Simulation summary

Crystal, Case, Theory, Remark, Φ (with adsorbate) [eV]
(111)-oriented TiN with one NH on every N site of the next growth layer, "adsorbed product of the step N-H* + SiH2(NEt2)2 → N-SiH2(NEt2)* + HNEt2, adsorbate coverage of 1.08 per nm²", r2SCAN on r2SCAN+rVV10 geometries, an idealized termination; the product may have lower forms, 2.75
bare Ta(110), "reacted CO2 (split into CO (on Ta) and O (on Ta)), coverage 0.81 per nm²", r2SCAN on r2SCAN+rVV10 geometries, other products may be lower, 4.78
bare Cu(100) surface, "intact adsorbed acetic acid, adsorbate coverage of 0.99 per nm²", r2SCAN on r2SCAN+rVV10 geometries, -, 3.68